Calculated properties

Crystal; Symmetry; Method; CIELAB lightness; a* value; b*; Chroma in the CIE L*a*b* colour space
Heusler Ru₂TaAl; Fm-3m; DFT-r2SCAN; 77; 0.00; -1; 1
Y2CSb; R-3m; DFT-r2SCAN; 76; -3; 4; 5
Zr₂TiInO; P4/mmm; DFT-r2SCAN; 80; -2; 4; 4
ThRuAl; Pnma; DFT-r2SCAN; 80; 2; 0.00; 2
SrMg₃Cu; Pm-3m; DFT-r2SCAN; 83; 0.00; -2; 2
La₂PdPt₃Si₄; P-4m2; DFT-r2SCAN; 72; 2; 5; 5
Hf₆Rh₅Zn; Immm; DFT-r2SCAN; 72; 8; 11; 14
MgTi₄GaC₂; P-6m2; DFT-r2SCAN; 73; -2; 4; 5
Mg2ZrIn; P4/mmm; DFT-r2SCAN; 76; 0.00; 4; 4
NiCu4Zn; C2/m; DFT-r2SCAN; 85; -1; 3; 3
Ba₂Zn₃GaAl₄; P-4m2; DFT-r2SCAN; 79; 4; -2; 5
Sr₂CaPd₃Sb₄; P-4m2; r2SCAN+rVV10; 63; 6; -4; 7